Computed values

compound & space group & system & functional & remark & electron affinity (EA) [eV] \\
\hline
Ga2NAs & R3m & (11-20) surface, 3.6 Å film & r²SCAN+rVV10 & - & 3.3 \\
monoclinic Br1 Co1 Se1 & #12 & 2D sheet, 1L & LDA & - & 4.7 \\
orthorhombic Cd2 O1 Se1(100) surface & #36 & film thickness 5.6 Å & HSE06 & - & 4.1 \\
trigonal As1 Ba1 Tl1(11-20) surface & #156 & film thickness 11.5 Å & r²SCAN+D4 & - & 2.8 \\
rhombohedral Ge2 Hg1 S2(11-20) surface & #166 & film thickness 5.4 Å & PBEsol & - & 4.2 \\
tetragonal In1 K1 Te2(100) surface & #140 & film thickness 17.1 Å & HISS+SOC & - & 3.8 \\
rhombohedral Cd3 Hg2 Se1 Te4(11-20) surface & #160 & film thickness 4.5 Å & N12-SX & - & 3.1 \\
tetragonal Mg4 Mn1 S1 Te4(100) surface & #82 & film thickness 9.8 Å & PBEsol & - & 4.2 \\
monoclinic O6 Sr1 Ta2(010) surface & #12 & film thickness 5.8 Å & r2SCAN & - & 2.2 \\
monoclinic As3 In4 P1(010) surface & #8 & film thickness 10.7 Å & HSE06 & - & 3.9 \\
Br2 F1 Y1 & - & neutral F monovacancy (V_F) in a sheet, supercell size: 36 atoms & AM05 & - & 3.5 \\
hexagonal Se1 Te1 Zr1 & #186 & 2D sheet, 3-layer stack & r²SCAN+D3(BJ) & - & 5.0 \\
CdCl2-type NiO₂ & - & 2D sheet, 3-layer stack & TASK & - & 7.0 \\
PbZnTe2 & R3m & sheet, 1 layer & sX-LDA & doubtful & 4.4 \\
hexagonal Ag1 C2 Li1(11-20) surface & #187 & film thickness 3.8 Å & r2SCAN & - & 3.5 \\
orthorhombic Ba2 Bi2 Zn1(100) surface & #36 & film thickness 9.7 Å & PBEsol & - & 3.1 \\
TlBr & P63/mmc & (10-10) surface, 11.6 Å film & sX-LDA & - & 2.6 \\
trigonal Ga3 N2 P1(11-20) surface & #156 & film thickness 8.5 Å & r²SCAN+D3(BJ)-ATM & - & 4.3 \\
orthorhombic Cd1 Hg2 S1 Te2(100) surface & #44 & film thickness 4.5 Å & rev-vdW-DF2 & - & 4.2 \\
Al1 Ba1 H1 Sn1 & - & (11-20)-cut slab, approximately 11 Å thick, indexed in the unit cell of the ordered structure & LDA & - & 3.8 \\
GaAl4P2Sb3 & Cm & (010) surface, 6.2 Å film & HSE03 & - & 4.9 \\
rhombohedral Sc1 Se3 Si1 & #148 & 2D sheet, 1L & HSE06+D3(BJ) & - & 4.6 \\
monoclinic S6 Ti1 Zr2 & #12 & 2D sheet, 1L & vdW-DF-cx & - & 5.7 \\
monoclinic Bi3 In1 Se6(010) surface & #11 & film thickness 6.2 Å & r2SCAN & - & 4.3 \\
rhombohedral Hg3 Se2 Te2 Zn1(11-20) surface & #160 & film thickness 6.6 Å & GAM & - & 4.2 \\
monoclinic Hg1 S3 Zn2(110) surface & #4 & film thickness 3.8 Å & r2SCAN & - & 3.6 \\
rhombohedral In1 Te1 & #166 & 2D sheet, 1L & HSE06+D3 & - & 3.7 \\
Br3 Ca1 In1 & - & (010)-cut slab, ~14 Å thick, outermost In replaced by Ag & HSE06 & - & 2.8 \\
tetragonal Cl2 Cs2 I2 Sn1(100) surface & #139 & film thickness 8.3 Å & PBEsol & - & 2.9 \\
CsNaPH & P3m1 & (11-20) surface, 15.2 Å film & rMS-RPBEl & - & 1.4 \\
orthorhombic O2 Sr1 Zn1(010) surface & #62 & film thickness 5.0 Å & HLE16 & - & 2.7 \\
KMg2Cd2As3 & R-3m & (11-20) surface, 4.4 Å film & r2SCAN & - & 2.7 \\